crystal; case; functional; 300 °C reverse rate constant per site at unit coverages, log10(k/s⁻¹)
formation of 2 H* from surface-bound H2 on the (110) facet of Mo with PF3 already adsorbed at an areal density of 3.6 nm⁻²; 1.12 nm² cell; harmonic transition-state theory on RPBE//rev-vdW-DF2; 4.8